Simulation summary

Compound	Space group	System	Functional	DOS near E$_{F}$ (about ±0.4 eV) [states/eV per atom]	Spin polarization near the Fermi level [%]	net spin magnetic moment per cell [μ_B]	Maximum local spin moment [μ_B]
MnFe3B4	Pmm2	neutral O interstitial, 32-atom cell	r2SCAN+rVV10	0.436	-21.71	31.91	2.396